- ordered Ga0.8Al0.2Sb (I-4), (100) surface plane, t_film = 19.4 Å: TASK CBM depth below vacuum 3.7 eV
- Ag2Ba5Sn (Fmmm): HSE06 average DOS within approximately ±0.4 eV of the Fermi level 0.764 states/eV per atom